hydroxylated m-HfO2(-111) (2.3 terminal OH and 2.3 μ-OH per nm²), band of the Hf-O stretch of OH bonded to Hf (one mode per cell) at the reacting site before the step O-H* + SiH3(NSi2H6) → O-SiH3* + disilazane, 1.3 nm² cell by PBEsol (remark: not checked against measurements; less sure, as it couples to atoms that were held) -> infrared band strength per cell for out-of-plane polarisation 22 km/mol
Zn_Si near the a-SiO2/a-InGaZnO4 interface, 0.8 Å into the amorphous SiO2 from interface 2, at a site bonded to 4 O by HSE06 (remark: one site in one model; includes a wider rearrangement of the stack; involves a charge at which the stack's own anions bond to each other; not converged with the cell's size; this method missed its lab check; includes rebonding) -> ΔQ (0/-2) 25.3 amu^½ Å
clean InP(110) surface, etch step *PH2 + *PH → *P + PH3(g) (PH3 forming from PH2 and a neighbouring PH; once the site has reacted with 3 HCl), 1.47 nm² cell by r2SCAN+rVV10 (remark: not checked against measurements; a better way to the gas may need less; the reference surface relaxed to a lower form) -> E_des of the gaseous product 1.21 eV
Ni(iPr-dad)2 adsorbed on Al/Ni-terminated NiAl(110) precovered with 21.9 Ni per nm², 1.64 nm² cell, iPr-dad: 1,4-diisopropyl-1,4-diazabutadiene by RPBE//rev-vdW-DF2 (remark: the same calculation in rev-vdW-DF2 missed its lab check on clean surfaces; it binds differently on the clean surface) -> shift in adsorption energy vs. the clean surface (positive if weaker) 0.33 eV